Formula, Space group, Case, Method, Remark, Mean transverse strain ε_trans [%]
trigonal PbSiGe2, "P3m1, No. 156", -2.25% strain applied along the [11-20] axis, DFT (PBEsol), -, 0.542
PSe, P-3m1, +0.75% uniaxial strain along [11-20], PBE+D3(BJ), -, -0.276
trigonal InGaSb2, "P3m1, No. 156", -4.5% strain applied along the [0001] axis, DFT (PBEsol), -, 1.097
tetragonal bilayer strontium ruthenate (Sr3Ru2O7), "I4/mmm, No. 139", -4.5% strain applied along the [110] axis, DFT (PBEsol), -, 1.406
rhombohedral MgHgSeTe, "R3m, No. 160", -4.5% strain applied along the [1-100] axis, DFT (PBEsol), -, 1.650
orthorhombic TaNi3Cu3Ga, "Pmmm, No. 47", -0.8% strain applied along the [100] axis, DFT (PBEsol), doubtful, 0.365
trigonal MnFeNi, "P3m1, No. 156", -1.5% strain applied along the [0001] axis, DFT (PBEsol), -, 0.299
tetragonal Sr2TiNbO6, "P4/mmm, No. 123", +2.4% strain applied along the [001] axis, DFT (PBEsol), -, -0.473